First-principles data

Q: What does harmonic transition-state theory on RPBE//rev-vdW-DF2 give for the reaction Mo(PhEt)2* + O* → Mo(PhEt)* + cyclo[C(CH2CH3)CHCH(O)CHCHCH]* on Mo(111) (PhEt: ethylbenzene) (remark: only an estimate, as no saddle converged)?
A: The 200 °C forward rate constant per site at unit coverages, log10(k/s⁻¹) is 7.4, the 300 °C forward rate constant per site at unit coverages, log10(k/s⁻¹) is 8.2, the 400 °C forward rate constant per site at unit coverages, log10(k/s⁻¹) is 8.8 and the log10(k_rev/s⁻¹) at 300 °C, per site at unit coverages is -10.8.

Task: estimate the harmonic transition-state theory on optB88-vdW//rev-vdW-DF2 result for Rh(CH2CHCH2)3* + O* → Rh(CH2CHCH2)2* + CH2CHCH2O* on Rh(111) predosed to 5.1 O per nm² (periodic surface cell of 1.57 square nanometres) (remark: the same calculation in rev-vdW-DF2 missed its lab check on clean surfaces' barriers; the barrier may be too high, as the path starts above the reactants' lowest state; the barrier may be too low, as DFT didn't follow the whole path; DFT didn't follow the whole path; may be too fast, as any rise to the separated fragments isn't counted).
Answer: 200 °C forward rate constant per site at unit coverages, log10(k/s⁻¹) -8.5, 300 °C forward rate constant per site at unit coverages, log10(k/s⁻¹) -4.8 and 400 °C forward rate constant per site at unit coverages, log10(k/s⁻¹) -2.2